First-principles data

Calculations on RuIrO4 (Pmn21) (+2.4% (001) biaxial strain) with SevenNet-0 (machine-learned potential) yield an E_strained − E_unstrained of 8.298 meV per atom and an average in-plane normal stress (+ tensile, − compressive) of 5.290 GPa.
Calculations on Pb5Si4C3 (Pm) with r²SCAN yield a minimum first-shell coordination distance d_min of C of 1.350 angstrom and a longest C bond length in the first coordination shell of 1.803 angstrom.
Calculations on HgZn3S3Se (P3m1) with PBEsol yield a mean atomic volume of 21 Å^3/atom.
With HSE06, we obtain for LuLiSn2 (P4/nmm) a softest optical mode frequency at q = 0 (negative if unstable) of 44.26 cm-1.
Calculations on VNbTaO6 (P42nm) (ferromagnetically ordered) with rSCAN yield a net magnetization of 0.3 μ_B/atom.
Calculations on Ni5Ir (P4/mmm) with HLE17 yield a calculated band gap of 0.0 eV.
With PBEsol, we obtain for BaAg2CuF8 (I-4) (at 5 GPa) a net magnetization of 0.1 μ_B/atom.
Calculations on Ge2H6O2S (Cmcm) (-2.25% uniaxial strain along [010], other dimensions held) with HSE06+D3 yield a calculated band gap of 4.2 eV.
With HSE06, we obtain for BaNiC2O6 (R-3m) (remark: not the ground state; doubtful) a harmonic average of the effective mass of holes over crystal directions of 1.724 m₀.
With LDA, we obtain for FeMn2Ni (P2/m) (remark: doubtful) a mean atomic volume of 10 Å^3/atom.
With TASK, we obtain for BaMnOsO6 (P-31c) a net magnetization of 0.6 μ_B/atom.
Calculations on Ga5P3Se3 (Pmm2) with B3PW91 yield a calculated minimum vertical band gap of 2.009 eV.
With BEEF-vdW, we obtain for Ni4Ag3 (I4/mmm) a net magnetization of 0.3 μ_B/atom.
Calculations on FeSn4 (P4/mcc) with N12 yield a mean atomic volume of 22 Å^3/atom.
Calculations on CuGeS3 (P21/m) with MS0 yield an electronic density of states near the Fermi level (within about 0.2 eV) of 0.273 states/eV per atom.
With HSE06+D3, we obtain for C4H6N2Te2Si (Pmmn) (under an applied pressure of 1 GPa) a calculated minimum vertical band gap of 3.466 eV.
Calculations on TaVMo (Imma) (+2.4% [010]/[001] shear strain) with r²SCAN yield an electronic density of states near the Fermi level (within about 0.2 eV) of 0.447 states/eV per atom, an E_strained − E_unstrained of 2.336 meV per atom and a σ_shear of 1.966 GPa.
Calculations on Ni2BrCl3 (P-1) (P-1 order with 50% unlike pairs) with r²SCAN (remark: doubtful: it includes the strain energy of another functional's geometry) yield an energy per atom referenced to the P1-ordered phase with 50% unlike pairs of -1.609 meV per atom.
With HSE06, we obtain for CdI3 (C2) (biaxially strained by +2.4% in the (100) plane, cell otherwise fixed) a calculated band gap of 2.8 eV.
Calculations on ZrNbCoSi2 (I-4m2) with PBEsol+DMFT yield a largest screened d-shell local moment in the paramagnetic phase of 0.684 Bohr magnetons, a maximum instantaneous local moment of a d shell of 1.737 Bohr magnetons and a ratio of the quasiparticle effective mass to the band mass of 1.593.
With LDA, we obtain for Ga5Sb2AsTe3 (Pmm2) (remark: doubtful: it includes the strain energy of another functional's geometry) a formation energy from the elements of -0.2 eV/atom.
Calculations on C8H18N4O6 (P21/c) (at 0.5 GPa) with N12 yield an electron band mass of 4.96 m₀.
Calculations on Cr3C2 (Pnma) (under an applied pressure of 4.5 GPa) with rev-vdW-DF2 yield an electronic density of states near the Fermi level (within about 0.4 eV) of 0.700 states/eV per atom.
Calculations on NbW3Se5Te3 (P3m1) (-3% uniaxial strain along [0001]) with r2SCAN+rVV10 yield a calculated band gap of 0.0 eV.
Calculations on TaSnSi4CGe5 (R3) with MACE-MPA-0 (machine-learned potential) yield a mean atomic volume of 19 Å^3/atom.
With PBEsol, we obtain for ScTa2Ga4 (I4/mmm) an electronic density of states near the Fermi level (within about 0.2 eV) of 0.390 states/eV per atom.
With r2SCAN+D3(BJ), we obtain for In2SnSi3O11 (P1) a density ρ of 4.279 g cm⁻³, a mean nearest-neighbour (NN) spacing of 1.749 angstrom, a length of lattice vector a of 5.345 angstrom, a b lattice parameter of 5.346 angstrom, a c lattice constant of 9.245 angstrom and an average nearest-neighbor distance at the 5-coordinate In site of 2.106 angstrom.
Calculations on Sc2Ni3Cu3 (R32) with MACE-MPA-0 (machine-learned potential) yield a formation energy from the elements of -0.3 eV/atom.
With MACE-MPA-0 (machine-learned potential), we obtain for FeNi3S4 (P-43m) (+1% (001) biaxial strain) a mean atomic volume of 17 Å^3/atom.
Calculations on B5PAs3Sb (R3m) with PBEsol yield an electron band mass of 0.32 m₀.
Calculations on SiCl3 (R-3) (-2.4% (0001) biaxial strain) with optB88-vdW yield a harmonic average of the effective mass of holes over crystal directions of 2.027 m₀, an E_strained − E_unstrained of 4.117 meV per atom and an average in-plane normal stress (+ tensile, − compressive) of -1.111 GPa.
With PET-OMat-S (machine-learned potential), we obtain for B3AlP4 (Amm2) (remark: without LO-TO splitting) a highest-frequency Γ mode without LO–TO splitting of 727 cm-1.